gas-phase reaction BiH2(OEt) → BiH2 + OEt by CCSD(T)//PBE0-D3(BJ) (remark: not checked against measurements) -> reaction enthalpy for bond cleavage at 298 K 236.7 kJ/mol
reaction Mo(PhEt)* + O* → Mo(cyclo[C(CHCH3)CHCHCHCHCH])* + OH* on Mo(321), PhEt: ethylbenzene by RPBE//rev-vdW-DF2 (remark: this method puts whole depositions too far uphill) -> reaction energy with each species adsorbed separately -0.22 eV
OH-terminated amorphous SiO2 (4.1 OH/nm²), reaction OH* + MeSO3H → O3SMe* + H2O (surface group's replacement), lateral cell area of 1.45 nm² by ωB97M-V//r2SCAN+rVV10 with a CCSD(T) cluster correction (remark: not checked against measurements; one patch of a glass that a learned potential made) -> Ea (relative to the adsorbed state) 0.99 eV, transition-state energy relative to the separated reactants -0.14 eV, reverse activation barrier measured from the adsorbed final state 0.79 eV
amorphous InGaZnO4 of low density (5.24 g/cm³), O atom (neighbours Ga at 1.82 Å (which has 4 O), In at 2.15 Å (6 O), In at 2.18 Å (5 O)), defect-free, quenched sample 4, 1 eV broadening, energy scale calibrated to ZnO's measured peak by r2SCAN with half a core hole (remark: such values missed their lab check; a learned potential made the glass) -> O K-edge onset energy (σ = 0.25 Mb) 531.88 eV, absorption-weighted mean photon energy ⟨E⟩ at the O K edge from 528 to 548 eV 538.85 eV, photon energy of the 1st of 3 absorption maxima at the oxygen K edge 534.0 eV, O K-edge XAS peak position (peak 2 of 3) 536.8 eV, O K-edge absorption peak energy (3rd of 3 peaks) 544.4 eV